DFT results

[HSE06 (relaxed in HSE06)] an interstitial O2 molecule in amorphous InGaZnO4 (cooled at 270 K/ps), at a site beside a void where it rests at charge 0 as a triplet O2 molecule, with O bonded to In at 2.57 Å, and O bonded to no metal, Fermi level at the conduction band minimum, against O2 gas (remark: a learned potential made the glass; not checked against measurements, and a related check on crystals missed; without dispersion; one site in one model): formation energy in charge state 0 = 0.51 eV, formation energy in charge state -1 = -0.29 eV, formation energy in charge state -2 = -0.60 eV